Computed values

[r2SCAN with HSE06 band edges] cubic ordered Mg₀.₁₂₅Zn₀.₈₇₅Se in F-43m, magnesium-site copper (Cu(Mg)), alloy with ordered site occupancies, growth conditions best suited to forming the defect, μ_Cu − μ_Cu(elemental) = -0.15 eV, μ_Mg − μ_Mg(elemental) = -2.69 eV (remark: not checked against measurements): defect formation energy at the valence band maximum (q = -1) = 1.43 eV
[r2SCAN with HSE06 band edges] InAl3As4 in P-43m, interstitial Zn, an ordered alloy, in the growth that favours it most, with chemical potentials relative to the elements of 0 eV for Zn (remark: a lower state may be missing; not checked against measurements): defect formation energy at the valence band maximum (q = +2) = -0.09 eV, defect formation energy at the valence band maximum (q = +1) = 1.36 eV, defect formation energy at the valence band maximum (q = 0) = 2.55 eV, formation energy with the Fermi level at midgap = 2.06 eV
[r2SCAN with HSE06 band edges] cubic ordered Mg₀.₂₅Zn₀.₇₅Se in P-43m, zinc-site arsenic (As(Zn)), alloy with ordered site occupancies, growth conditions best suited to forming the defect, μ_As − μ_As(elemental) = -0.01 eV, μ_Zn − μ_Zn(elemental) = -1.48 eV (remark: the defect may not keep this charge in a larger cell; an unsure finite-size correction; not checked against measurements): defect formation energy at the valence band maximum (q = +3) = 0.18 eV
[r2SCAN+rVV10 with HSE06 band edges] stibnite antimony sulfide in Pnma, antimony-site sodium (Na(Sb)), at the 4c position, 6 × S at ⟨d⟩ = 2.84 Å, under the growth limit most favourable to the dopant (Δμ_Na = -2.45 eV, Δμ_Sb = -0.8 eV, zero = pure element) (remark: not checked against measurements): defect formation energy at the valence band maximum (q = +2) = 0.27 eV, defect formation energy at the valence band maximum (q = +1) = 0.64 eV
[r2SCAN with HSE06 band edges] rhombohedral yttrium oxyfluoride in R-3m, yttrium-site rhenium (Re(Y)), under the most favourable growth conditions for the dopant, Δμ_Re = 0 eV and Δμ_Y = -6.21 eV relative to the elemental phases (remark: not checked against measurements): defect formation energy at the valence band maximum (q = +3) = -5.77 eV, defect formation energy at the valence band maximum (q = +2) = -4.01 eV, defect formation energy at the valence band maximum (q = +1) = -0.33 eV, defect formation energy at the valence band maximum (q = 0) = 3.72 eV, defect formation energy at the valence band maximum (q = -1) = 7.69 eV, defect formation energy at the valence band maximum (q = -2) = 13.12 eV
[r2SCAN with HSE06 band edges] PbZrO3 in Pbam, interstitial Ru, in the growth that favours it most, with chemical potentials relative to the elements of 0 eV for Ru (remark: a lower state may be missing; not converged with the cell's size; not checked against measurements): defect formation energy at the valence band maximum (q = -3) = 13.25 eV
[r2SCAN with HSE06 band edges] rhombohedral BTO, titanium-site yttrium (Y(Ti)), under the most favourable growth conditions for the dopant, Δμ_Y = -8.17 eV and Δμ_Ti = -8.9 eV relative to the elemental phases (remark: not checked against measurements): defect formation energy at the valence band maximum (q = +1) = 1.03 eV, defect formation energy at the valence band maximum (q = -1) = 2.05 eV, formation energy with the Fermi level at midgap = 0.07 eV
[r2SCAN+rVV10 with HSE06 band edges] zinc-blende CdTe in F-43m, Cr on Cd's site, in the growth that favours it most, with chemical potentials relative to the elements of 0 eV for Cr and -0.23 eV for Cd (remark: not checked against measurements): defect formation energy at the valence band maximum (q = +1) = 0.55 eV, defect formation energy at the valence band maximum (q = 0) = 0.94 eV, defect formation energy at the valence band maximum (q = -1) = 2.20 eV, formation energy with the Fermi level at midgap = 0.94 eV
[r2SCAN+rVV10 with HSE06 band edges] alpha-bismuth(III) selenide, interstitial sodium (Naᵢ), best-case growth conditions for incorporation, μ_Na = -1.97 eV with the elemental standard state as zero (remark: a lower state may be missing; not checked against measurements): defect formation energy at the valence band maximum (q = +1) = -0.16 eV, formation energy with the Fermi level at midgap = 0.25 eV
[r2SCAN with HSE06 band edges] CaF2 in Fm-3m, Cd on Ca's site, in the growth that favours it most, with chemical potentials relative to the elements of -5.32 eV for Cd and -10.54 eV for Ca (remark: an unsure finite-size correction; not checked against measurements): defect formation energy at the valence band maximum (q = -3) = 25.21 eV
[r2SCAN with HSE06 band edges] monoclinic Al₇BN₈ in Cm, interstitial platinum (Ptᵢ), chemically ordered alloy, growth conditions giving the lowest formation energy, Δμ(Pt) = -0.25 eV with respect to elemental Pt (remark: a lower state may be missing; the host itself is unstable; the chemical potentials are unsure; not checked against measurements): defect formation energy at the valence band maximum (q = +2) = 1.23 eV, defect formation energy at the valence band maximum (q = +1) = 2.19 eV, defect formation energy at the valence band maximum (q = 0) = 3.68 eV, defect formation energy at the valence band maximum (q = -1) = 8.39 eV, defect formation energy at the valence band maximum (q = -2) = 12.92 eV, defect formation energy at the valence band maximum (q = -3) = 18.32 eV